Simulation summary

formula  case  theory  remark  ¹⁷O C_Q [MHz]  quadrupolar asymmetry
InGaZnO4 in the amorphous phase  O atom (bonded to 1 In, 1 Ga and 2 Zn; 3.02 Å from the defect) at an O vacancy holding one H (charge +1; as H on metal; the missing O was bonded to 2 In and 1 Zn; nearest metals In at 2.1 Å, In at 2.1 Å, Zn at 2.3 Å, Ga at 2.9 Å and Zn at 3.1 Å)  r2SCAN meta-GGA  such values missed their lab check; a learned potential made the glass; the structure isn't a minimum in HSE06  3.04  0.39